{"formula": "MoP", "sg": "P-6m2", "case": "free-standing 1.58 nm diameter [2-1-10] nanowire, 44 atoms per repeat, as Mo22P22", "xc": "RPBE on rescaled r2SCAN geometries", "remark": "this method missed its lab check on elements' work functions", "work function [eV]": 4.36}